- monoclinic Zr2NbMoC4 in #12, neutral C vacancy (V_C) (next to 2 Mo, 1 Nb and 3 Zr), 32-atom cell: PBE mean outward shift of the defect site's first shell of neighbours 0.122 Å, largest shift of a host atom 0.189 Å
- rhombohedral ordered Sc0.5In0.5N in #166, neutral Sc antisite on the In site (Sc_In), 28-atom cell: r2SCAN mean outward shift of the defect site's first shell of neighbours -0.046 Å, largest shift of a host atom 0.053 Å
- LiFeP in P4/nmm, neutral Li-on-Fe antisite, 24-atom cell: PBE mean outward shift of the defect site's first shell of neighbours 0.113 Å, largest shift of a host atom 0.113 Å
- tohdite (HAl5O8), neutral O vacancy (V_O) (site 2 of 4), 28-atom cell: r2SCAN mean outward shift of the defect site's first shell of neighbours -0.028 Å, largest shift of a host atom 0.150 Å
- trigonal HfZrCrN3 in #156, neutral Cr antisite on the Zr site (Cr_Zr), 36-atom cell: PBE mean outward shift of the defect site's first shell of neighbours -0.082 Å, largest shift of a host atom 0.136 Å
- ScInAlN3 in P3m1, neutral N vacancy (next to 3 In and 3 Sc), under -1.5% of biaxial strain in the (0001) plane, 24-atom cell: PBEsol mean outward shift of the defect site's first shell of neighbours 0.000 Å, largest shift of a host atom 0.050 Å
- tetragonal rhenium nitride tetrachloride (ReNCl4) in #79, neutral N vacancy (V_N), 24-atom cell: rev-vdW-DF2 mean outward shift of the defect site's first shell of neighbours 0.503 Å, largest shift of a host atom 0.503 Å
- Na2Au in I4/mcm, neutral Na vacancy, 24-atom cell: PBEsol mean outward shift of the defect site's first shell of neighbours -0.042 Å, largest shift of a host atom 0.445 Å